Zr9Ir7In14 [Fm-3m] by DFT-r2SCAN → magnetisation 0.006 T, spin polarisation at Fermi level 10 %
Hf₂ZrTaCo₈ [R3m, No. 160] by DFT-r2SCAN → magnetisation 0.64 T, spin polarisation at Fermi level 33 %
elemental iron (Fe) [R-3m, No. 166] by DFT-r2SCAN → magnetisation 2.68 T, spin polarisation at Fermi level -71 %; vs measured: Fe (bcc, Im-3m): saturation magnetisation 2.154 T (298 K)
MnFeRhAl [P-4m2] by DFT-r2SCAN → magnetisation 0.46 T, spin polarisation at Fermi level -60 %
Rb₄La₃CeSe₈ [R-3m, No. 166] by r2SCAN+rVV10 → magnetisation 0.022 T
SrAuVTe₃ [P2₁/m, No. 11] by r2SCAN+rVV10 → magnetisation 0.15 T, spin polarisation at Fermi level 85 %
NbNi₅ [F-43m, No. 216] by DFT-r2SCAN → magnetisation 0.12 T, spin polarisation at Fermi level -12 %
K₃ZnF₆ [P2₁/c, No. 14] by DFT-r2SCAN → magnetisation 0.072 T, spin polarisation at Fermi level -100 %
BiMnWO₆ [Cc, No. 9] by r2SCAN+U → magnetisation 0.40 T
Rb2Np2TiS6 [C2/m] by r2SCAN+rVV10 → magnetisation 0.30 T, spin polarisation at Fermi level 100 %
FeRh2Pd [R-3m] by DFT-r2SCAN → magnetisation 0.90 T, spin polarisation at Fermi level 20 %
Cr2VMoO6 [R3] by r2SCAN+U → magnetisation 0.11 T
CrRh₂O₆ [P4₂/mnm, No. 136] by DFT-r2SCAN → magnetisation 0.016 T, spin polarisation at Fermi level 7 %
NaV₃O₆ [P-1, No. 2] by r2SCAN+U → magnetisation 0.42 T
CoNi2Al3 [P4/mmm] by DFT-r2SCAN → magnetisation 0.15 T, spin polarisation at Fermi level 9 %
K₃Ce₂PaSe₆ [C2/m, No. 12] by r2SCAN+rVV10 → magnetisation 0.13 T, spin polarisation at Fermi level 98 %
La4Ge2N [P21/m] by DFT-r2SCAN → magnetisation 0.049 T, spin polarisation at Fermi level 31 %
Li₂V₆O₁₅ [C2/m, No. 12] by r2SCAN+U → magnetisation 0.090 T, spin polarisation at Fermi level 100 %
Cs₃LiU₂Se₆ [C2/m, No. 12] by r2SCAN+rVV10 → magnetisation 0.12 T, spin polarisation at Fermi level 100 %
TiFeNi6 [P4/mmm] by DFT-r2SCAN → magnetisation 0.69 T, spin polarisation at Fermi level -69 %
K2IrTa3O12 [R-3m] by DFT-r2SCAN → magnetisation 0.084 T, spin polarisation at Fermi level 100 %
FeIrGa [P-62m, No. 189] by DFT-r2SCAN → magnetisation 0.95 T, spin polarisation at Fermi level -23 %
Ti4Fe2Ga5 [P2/m] by DFT-r2SCAN → magnetisation 0.077 T, spin polarisation at Fermi level 19 %
Eu₂YbNbO₆ [P2₁/c, No. 14] by DFT-r2SCAN → magnetisation 1.11 T
Sr₄NiSb₃O₁₂ [Im-3m, No. 229] by r2SCAN+U → magnetisation 0.079 T, spin polarisation at Fermi level -57 %
KCuNpS₃ [Cmcm, No. 63] by DFT-r2SCAN → magnetisation 0.24 T
Ba₅Al [C2/m, No. 12] by DFT-r2SCAN → magnetisation 0.003 T, spin polarisation at Fermi level -9 %
Y₆Ga₂O [P2₁/c, No. 14] by DFT-r2SCAN → magnetisation 0.21 T, spin polarisation at Fermi level 92 %
YIrSi [P4/nmm] by DFT-r2SCAN → magnetisation 0.045 T, spin polarisation at Fermi level 17 %
Tutton salt (NH₄)₂Be₂NiF₈·6H₂O by r2SCAN+U+rVV10 → magnetisation 0.072 T
Mn12O5F19 [P1] by r2SCAN+U → magnetisation 1.48 T, spin polarisation at Fermi level 100 %
triiron carbide (Fe₃C) [R-3c, No. 167] by DFT-r2SCAN → magnetisation 1.99 T, spin polarisation at Fermi level -55 %; vs measured: Fe3C (cementite, Pnma): saturation magnetisation 1.2 T (saturation induction, approximate)